Computed values

r2SCAN+rVV10 run on Ba3Rh4Ge16 (I4/mmm) finished: G = 26 GPa, Young's modulus of elasticity = 71 GPa
r2SCAN run on tetragonal manganese gallium silicide (MnGaSi) (I4mm) finished: K_0 = 182 GPa
r2SCAN+rVV10 run on cubic Cu-Sn compound CuSn2 (Fm-3m) finished: particle elongation (Gibbs–Wulff construction) = 1, flatness of the Wulff construction = 1, weighted surface energy of the Wulff shape = 0.704 J/m2, formation energy ΔE_f for a 5 nm crystallite = 0.181 eV atom⁻¹, sphericity of the equilibrium crystal shape = 0.98
HSE06 run on rhombohedral scandium indium oxide (ScInO3) (R3c) finished: smallest vertical energy difference, up to 5 eV, between the electron band and the next band near the conduction band edge in HSE06 = 2.47 eV
r2SCAN+D4 run on monoclinic Sb2OSe2 (C2/m) finished: K_0 = 28 GPa
an optimally tuned hybrid (PBE-based, with a spin-orbit correction) run on marcasite-type ruthenium diphosphide (Pnnm) finished: calculated lowest direct band gap minus fundamental band gap from the optimally tuned hybrid = 0.55 eV
r2SCAN+rVV10 run on Lu4AsS3 (I4/mmm) finished: ρ = 9.05 g/cm^3, signed distance to the hull of all other phases (positive above) = 0 meV/atom, atomization energy per atom = 5.87 eV atom⁻¹, density of states at the Fermi energy = 0.35 per eV per atom
PBEsol run on orthorhombic Sc4TeS2 (Cmcm) finished: K_0 = 92 GPa